## SrTiTeO<sub>6</sub> (P-31c, #163)
r²SCAN + SOC results
spin splitting of the valence band: 0.00 meV
α (VB spin splitting): 0.00 eV Å
conduction-band spin splitting: 0.00 meV
k-linear conduction-band spin-splitting coefficient: 0.00 eV Å

## SnSeS (Pmn2<sub>1</sub>, #31)
r²SCAN+rVV10 results
electron effective mass m* (in-plane): 0.35 m_0
m<sub>e</sub>* (DOS): 0.65 m_0
effective density of states in the conduction band at room temperature: 1.3e+19 cm⁻³
CB1–CB2 separation: 0.00 eV
valence-band hole effective mass: 0.56 m_0
in-plane hole effective mass m*<sub>h</sub>,∥: 0.42 m_0

## LaPd<sub>4</sub>Te<sub>2</sub> (P4<sub>2</sub>/mnm, #136)
r²SCAN results
Drude plasma energy ħΩ_p: 2.40 eV
√⟨v_F²⟩: 2.74 ×10⁵ m/s
ρ·λ: 27.5 ×10⁻¹⁶ Ω m²
lowest plasma frequency ω<sub>p</sub>: 1.62 eV
Drude plasma energy (maximum over directions): 3.47 eV
best-axis ρλ: 15.4 ×10⁻¹⁶ Ω m²

## SrSb<sub>3</sub>Te<sub>6</sub> (P2<sub>1</sub>/m, #11)
r²SCAN+rVV10 results
calculated electronic band gap E<sub>g</sub> with SOC included: 0.00 eV